formula, symmetry, system, method, remark, result, observed
titanium monosulfide (TiS), "P-6m2, #187", +1.6% biaxial strain in the (11-20) plane, DFT (LDA), -, density of states within about 0.2 eV of the Fermi level 0.205 states/eV per atom; mean Fermi velocity 2.007 10⁵ m/s, -
MgCoGa, "P4/nmm, #129", -, DFT-HSE06, -, density of states within about 0.2 eV of the Fermi level 0.195 states/eV per atom; shear modulus (Hill average) 36.05 GPa; Young's modulus (Hill average) 93.58 GPa; elastic constant C11 187.8 GPa; elastic constant C12 22.32 GPa; elastic constant C13 40.76 GPa, -
Mg2Ag3PdAl4, "P1, #1", +0.8% uniaxial strain along [100], DFT-r2SCAN, -, "density of states within about 0.2 eV of the Fermi level 0.264 states/eV per atom; energy relative to the unstrained cell 0.443 meV/atom; uniaxial stress, positive in tension 0.823 GPa", -
Ga3Se4, "R-3m, #166", -, rev-vdW-DF2, -, density of states within about 0.2 eV of the Fermi level 0.181 states/eV per atom, -
ZrTaMo6, Amm2, -, HSEsol, doubtful, density of states within about 0.2 eV of the Fermi level 0.475 states/eV per atom, -
CaGa2, "P6/mmm, #191", -, MGGAC, -, density of states within about 0.2 eV of the Fermi level 0.371 states/eV per atom; mean Fermi velocity 7.418 10⁵ m/s, -
Ta4Mo3, "C2/m, #12", +0.5% biaxial strain in the (001) plane, DFT-r2SCAN, -, "density of states within about 0.2 eV of the Fermi level 0.690 states/eV per atom; energy relative to the unstrained cell 0.900 meV/atom; mean in-plane stress, positive in tension 1.850 GPa", -
germanium selenide (GeSe), "Pmma, #51", -, r²SCAN+rVV10, -, density of states within about 0.2 eV of the Fermi level 0.080 states/eV per atom, -
Sc5CoGa4, "P4/mmm, #123", -3% biaxial strain in the (001) plane, DFT-PBEsol, -, density of states within about 0.2 eV of the Fermi level 0.484 states/eV per atom; spin polarisation near the Fermi level 0.17 %; largest spin moment on one atom 0.707 μB; magnetocrystalline anisotropy (positive for an easy axis) 0.000 meV/atom; magnetocrystalline anisotropy per volume (positive for an easy axis) -0.002 MJ/m³; orbital moment of the most magnetic element 0.031 μB, -
MnNiSb2, P-3m1, -, r²SCAN+SOC, not the ground state, "density of states within about 0.2 eV of the Fermi level 0.606 states/eV per atom; largest spin moment on one atom 3.912 μB; largest orbital moment on one atom, in size 0.018 μB", -
NbWMoSe6, "Cm, #8", at 1 GPa, HSE06+D3(BJ), -, density of states within about 0.2 eV of the Fermi level 0.307 states/eV per atom, -
HfRuGa2, Cmcm, -, r²SCAN+rVV10, -, density of states within about 0.2 eV of the Fermi level 0.652 states/eV per atom, -
Au5Zn3, "P4/mmm, #123", "+1.5% biaxial strain in the (001) plane, other dimensions held", DFT-PBEsol, -, "density of states within about 0.2 eV of the Fermi level 0.237 states/eV per atom; energy relative to the unstrained cell 6.164 meV/atom; mean in-plane stress, positive in tension 4.057 GPa", -
lanthanum manganite (LaMnO3), "P4/mbm, #127", -, DFT-HSE06, -, density of states within about 0.2 eV of the Fermi level 0.096 states/eV per atom; spin polarisation near the Fermi level 100 %; largest spin moment on one atom 3.656 μB, "LaMnO3 (orthorhombic, Pnma): ordered moment = 3.7 μB (for Mn, 4.2 K)"
Y3PdNiCuIn3, P-6, -, DFT-PBEsol, -, density of states within about 0.2 eV of the Fermi level 0.729 states/eV per atom, -
Co2PtNi3, "P3m1, #156", -, DFT-r2SCAN, -, density of states within about 0.2 eV of the Fermi level 1.094 states/eV per atom; spin polarisation near the Fermi level -74.58 %; largest spin moment on one atom 2.083 μB, -